Computed values

We ran RPBE + harmonic transition-state theory on rescaled rev-vdW-DF2 geometries and vibrations on H diffusion from a deeper to a shallower site at Co/Si-terminated CoSi2(110) (the most weakly bound atom of an adsorbed layer of 9.9 H atoms/nm² (8 per cell), with the others left on the surface, from its most stable site up to 2.15 Å deep to that on the surface, no tunneling) (remark: not checked against measurements; rough, as the saddle is mainly a motion of other atoms; the saddle leads to a state with another adatom moved) and found that its log10 of the rate constant in s⁻¹ (200 °C) is 12.3, its log10 of the rate constant in s⁻¹ (300 °C) is 12.5 and its log10 of the rate constant in s⁻¹ (400 °C) is 12.6.
When the reaction Sr-O + H2 → Sr-H + H-O of one molecule with one Sr-O bond in SrTiO3 in the amorphous state (at one 2.47 Å bond picked for a low product, with the attacked Sr bonded to 8 O, and the leaving O to 1 Ti and 2 Sr at angles of 102° and 117° to the bond) is calculated with transition-state theory on r2SCAN+rVV10 (remark: not checked against measurements; a learned potential made the glass; other bonds change too; may be several orders of magnitude too high; the search is unsure in glasses with a metal; reducing the cations instead may be far more favourable; the attacked bond doesn't fully break; a higher saddle may lie on the way; no tunnelling or back reaction), the log10 of the rate constant in s⁻¹ (once the molecule is beside the bond, 25 °C) is 5.7 and the log10 of the rate per bond in s⁻¹ (in equilibrium with the gas at 1 bar, 25 °C) is -7.6.
We ran RPBE + harmonic transition-state theory on rescaled rev-vdW-DF2 geometries and vibrations on C migration toward the interior of NiSi at its Ni/Si-terminated (010) facet (axes b < a < c, 1.7 C atoms/nm², from its most stable site up to 2.15 Å deep to that 2.15 to 4.3 Å deep) (remark: not checked against measurements; a host atom moved far off its site; the saddle leads to a state with a displaced host atom) and found that its log10 of the rate constant in s⁻¹ (200 °C) is -4.2, its log10 of the rate constant in s⁻¹ (300 °C) is -1.2 and its log10 of the rate constant in s⁻¹ (400 °C) is 0.9.
We ran BEEF-vdW + harmonic transition-state theory on rescaled rev-vdW-DF2 geometries and vibrations on near-surface N migration away from the bulk at Al-terminated θ-CuAl2(001) (the most weakly bound atom of an adsorbed layer of 5.5 N atoms/nm² (4 per cell), with the others left on the surface, from its most stable site 2.15 to 5 Å deep to that up to 2.15 Å deep) (remark: not checked against measurements) and found that its log10 of the rate constant in s⁻¹ (200 °C) is 1.9, its log10 of the rate constant in s⁻¹ (300 °C) is 3.9 and its log10 of the rate constant in s⁻¹ (400 °C) is 5.3.
When the reaction Si-Si + NH3 → Si-NH2 + H-Si of one molecule with one Si-Si bond in Si40O70 model of amorphous SiOₓ with x = 1.75 (at one 2.3 Å bond picked for a low product, with the attacked Si bonded to 3 O and 1 Si, and the leaving Si to 3 O and 1 Si at angles of 110°, 110° and 111° to the bond) is calculated with transition-state theory on r2SCAN+rVV10 (remark: not checked against measurements; the glass is a bond-switching model; other bonds change too; may be several orders of magnitude too high; no tunnelling or back reaction), the log10 of the rate constant in s⁻¹ (once the molecule is beside the bond, 25 °C) is -23.1 and the log10 of the rate per bond in s⁻¹ (in equilibrium with the gas at 1 bar, 25 °C) is -31.4.
When H migration at Mo(100) (toward the bulk) (1.3 H atoms/nm², from its most stable site on the surface to that up to 2.15 Å deep, no tunneling) is calculated with rev-vdW-DF2 + harmonic transition-state theory (remark: this method missed its lab check; rough, as the saddle is mainly a motion of other atoms), the log10 of the rate constant in s⁻¹ (200 °C) is -1.1, the log10 of the rate constant in s⁻¹ (300 °C) is 1.4 and the log10 of the rate constant in s⁻¹ (400 °C) is 3.1.
We ran transition-state theory on r2SCAN+rVV10 on the reaction Si-H + HBr → Si-Br + H2 of one molecule with one Si-H bond in a-Si:H (10% H, H12Si108 cell) (at one 1.5 Å bond picked as typical, with the attacked Si bonded to H at 1.50, Si at 2.33, Si at 2.35 and Si at 2.48 Å, and the leaving H to 1 Si) (remark: not checked against measurements; a learned potential made the glass; may be several orders of magnitude too high; no tunnelling or back reaction) and found that its log10 of the rate constant in s⁻¹ (once the molecule is beside the bond, 25 °C) is 11.8.
We ran transition-state theory on r2SCAN+rVV10 on the reaction Al-O + HCl → Al-Cl + H-O of one molecule with one Al-O bond in Al2SiO5 in the amorphous state (at one 1.81 Å bond picked as typical, with the attacked Al bonded to 4 O, and the leaving O to 1 Si and 2 Al at angles of 112° and 122° to the bond) (remark: not checked against measurements; a learned potential made the glass; other bonds change too; the search is unsure in glasses with a metal; includes the molecule's move from another atom, where it may react more easily; no tunnelling or back reaction) and found that its log10 of the rate constant in s⁻¹ (once the molecule is beside the bond, 400 °C) is -2.9 and its log10 of the rate constant in s⁻¹ (once the molecule is beside the bond, 900 °C) is 3.7.
When N diffusing outward at the Ni(111) surface in the ferromagnetic state (the most weakly bound atom of an adsorbed layer of 4.2 N atoms/nm² (2 per cell), with the others left on the surface, from its most stable site up to 2.15 Å deep to that on the surface) is calculated with BEEF-vdW + harmonic transition-state theory on rescaled rev-vdW-DF2 geometries and vibrations (remark: not checked against measurements; the saddle leads to a state with another adatom moved), the log10 of the rate constant in s⁻¹ (200 °C) is 8.6, the log10 of the rate constant in s⁻¹ (300 °C) is 9.4 and the log10 of the rate constant in s⁻¹ (400 °C) is 9.9.
We ran r2SCAN+rVV10 + harmonic transition-state theory on rescaled rev-vdW-DF2 geometries and vibrations on outward diffusion of N at the Al/Ru-terminated RuAl(110) surface (1.3 N atoms/nm², from its most stable site up to 2.15 Å deep to that on the surface) (remark: not checked against measurements; the slab may have a lower magnetic state) and found that its log10 of the rate constant in s⁻¹ (200 °C) is 9.4, its log10 of the rate constant in s⁻¹ (300 °C) is 10.0 and its log10 of the rate constant in s⁻¹ (400 °C) is 10.4.
We ran transition-state theory on r2SCAN+rVV10 on the reaction Sn-O + NH3 → Sn-NH2 + H-O of one molecule with one Sn-O bond in SnO2 in the amorphous state (at one 2.12 Å bond picked as typical, with the attacked Sn bonded to 6 O, and the leaving O to 4 Sn at angles of 95°, 100° and 117° to the bond) (remark: not checked against measurements; a learned potential made the glass; other bonds change too; the search is unsure in glasses with a metal; includes the molecule's move from another atom, where it may react more easily; no tunnelling or back reaction) and found that its log10 of the rate constant in s⁻¹ (once the molecule is beside the bond, 400 °C) is 6.8 and its log10 of the rate constant in s⁻¹ (once the molecule is beside the bond, 900 °C) is 9.4.
We ran transition-state theory on r2SCAN+rVV10 on the reaction Si-O + H2S → Si-SH + H-O of one molecule with one Si-O bond in organosilica glass (SiCOH) with Si:CH3 = 3:1 (model composition Si30C10O55H30) (at one 1.62 Å bond picked for a low transition state, with the attacked Si bonded to 4 O, and the leaving O to 2 Si at an angle of 122° to the bond) (remark: not checked against measurements; the glass is a bond-switching model; may be several orders of magnitude too high; no tunnelling or back reaction) and found that its log10 of the rate constant in s⁻¹ (once the molecule is beside the bond, 25 °C) is -14.6 and its log10 of the rate per bond in s⁻¹ (in equilibrium with the gas at 1 bar, 25 °C) is -14.7.
We ran rev-vdW-DF2 + harmonic transition-state theory on inward diffusion of N at the Si/Ti-terminated Ti5Si3(0001) surface (2.1 N atoms/nm², from its most stable site up to 2.15 Å deep to that 2.15 to 4.3 Å deep) (remark: not checked against measurements) and found that its log10 of the rate constant in s⁻¹ (200 °C) is -23.2, its log10 of the rate constant in s⁻¹ (300 °C) is -16.8 and its log10 of the rate constant in s⁻¹ (400 °C) is -12.4.
We ran transition-state theory on r2SCAN+rVV10 on the reaction La-O + H2 → La-H + H-O of one molecule with one La-O bond in LaAlO3 in the amorphous state (at one 2.64 Å bond picked as typical, with the attacked La bonded to 7 O, and the leaving O to 2 Al and 1 La at angles of 92° and 113° to the bond) (remark: not checked against measurements; a learned potential made the glass; other bonds change too; the search is unsure in glasses with a metal; the attacked bond doesn't fully break; no tunnelling or back reaction) and found that its log10 of the rate constant in s⁻¹ (once the molecule is beside the bond, 400 °C) is -0.3, its log10 of the rate per bond in s⁻¹ (in equilibrium with the gas at 1 bar, 400 °C) is -7.7, its log10 of the rate constant in s⁻¹ (once the molecule is beside the bond, 900 °C) is 5.1 and its log10 of the rate per bond in s⁻¹ (in equilibrium with the gas at 1 bar, 900 °C) is -1.5.
When Cl migration toward the interior of CoSi at its Co/Si-terminated (100) facet (1.3 Cl atoms/nm², from its most stable site on the surface to that 2.15 to 4.3 Å deep) is calculated with r2SCAN+rVV10 + harmonic transition-state theory on rescaled rev-vdW-DF2 geometries and vibrations (remark: not checked against measurements; the slab may have a lower magnetic state; a lower route may have been missed; the saddle leads to a state with a displaced host atom), the log10 of the rate constant in s⁻¹ (200 °C) is -101.5, the log10 of the rate constant in s⁻¹ (300 °C) is -81.7 and the log10 of the rate constant in s⁻¹ (400 °C) is -67.8.
We ran BEEF-vdW + harmonic transition-state theory on rescaled rev-vdW-DF2 geometries and vibrations on H migration at Ru(10-10) (toward the bulk) (the most weakly bound atom of an adsorbed layer of 10.1 H atoms/nm² (7 per cell), with the others left on the surface, from its most stable site on the surface to that up to 2.15 Å deep, no tunneling) (remark: not checked against measurements) and found that its log10 of the rate constant in s⁻¹ (200 °C) is 2.2, its log10 of the rate constant in s⁻¹ (300 °C) is 4.1 and its log10 of the rate constant in s⁻¹ (400 °C) is 5.4.
We ran BEEF-vdW + harmonic transition-state theory on rescaled rev-vdW-DF2 geometries and vibrations on O out-diffusion at the Si/Ti-terminated C54-TiSi2(131) surface (axes a < b < c, the most weakly bound atom of an adsorbed layer of 5.4 O atoms/nm² (4 per cell), with the others left on the surface, from its most stable site 2.15 to 4.3 Å deep to that up to 2.15 Å deep) (remark: not checked against measurements) and found that its log10 of the rate constant in s⁻¹ (200 °C) is 12.3, its log10 of the rate constant in s⁻¹ (300 °C) is 12.4 and its log10 of the rate constant in s⁻¹ (400 °C) is 12.5.
We ran transition-state theory on r2SCAN+rVV10 on the reaction Al-O + HF → Al-F + H-O of one molecule with one Al-O bond in MgAl2O4 in the amorphous state (at one 1.84 Å bond picked for a low transition state, with the attacked Al bonded to 5 O, and the leaving O to 2 Al and 1 Mg at angles of 94° and 141° to the bond) (remark: not checked against measurements; a learned potential made the glass; may be several orders of magnitude too high; the search is unsure in glasses with a metal; the attacked bond doesn't fully break; no tunnelling or back reaction) and found that its log10 of the rate constant in s⁻¹ (once the molecule is beside the bond, 25 °C) is 8.8 and its log10 of the rate per bond in s⁻¹ (in equilibrium with the gas at 1 bar, 25 °C) is 8.8.
When O out-diffusion at the Cu(111) surface (the most weakly bound atom of an adsorbed layer of 5.9 O atoms/nm² (3 per cell), with the others left on the surface, from its most stable site 2.15 to 4.3 Å deep to that up to 2.15 Å deep) is calculated with r2SCAN+rVV10 + harmonic transition-state theory on rescaled rev-vdW-DF2 geometries and vibrations (remark: not checked against measurements; metastable, as a structure with another adatom moved lies lower; a lower minimum on the inner side makes the barrier from there higher; the saddle leads to a state with another adatom moved), the log10 of the rate constant in s⁻¹ (200 °C) is 6.2, the log10 of the rate constant in s⁻¹ (300 °C) is 7.4 and the log10 of the rate constant in s⁻¹ (400 °C) is 8.1.
We ran transition-state theory on r2SCAN+rVV10 on the reaction Si-H + CH3OH → Si-OCH3 + H2 of one molecule with one Si-H bond in a-SiC:H with 42 at.% H (modeled as Si40C44H60) (at one 1.48 Å bond picked as typical, with the attacked Si bonded to 1 H, 1 C and 2 Si, and the leaving H to 1 Si) (remark: not checked against measurements; the glass is a bond-switching model; may be several orders of magnitude too high; no tunnelling or back reaction) and found that its log10 of the rate constant in s⁻¹ (once the molecule is beside the bond, 25 °C) is -26.9 and its log10 of the rate per bond in s⁻¹ (in equilibrium with the gas at 1 bar, 25 °C) is -38.6.
We ran transition-state theory on r2SCAN+rVV10 on the reaction Nb-O + CH3OH → Nb-OCH3 + H-O of one molecule with one Nb-O bond in Nb2O5 in the amorphous state (at one 2.05 Å bond picked as typical, with the attacked Nb bonded to 7 O, and the leaving O to 2 Nb at an angle of 110° to the bond) (remark: not checked against measurements; a learned potential made the glass; other bonds change too; the search is unsure in glasses with a metal; includes the molecule's move from another atom, where it may react more easily; the attacked bond doesn't fully break; no tunnelling or back reaction) and found that its log10 of the rate constant in s⁻¹ (once the molecule is beside the bond, 400 °C) is 2.9 and its log10 of the rate constant in s⁻¹ (once the molecule is beside the bond, 900 °C) is 6.9.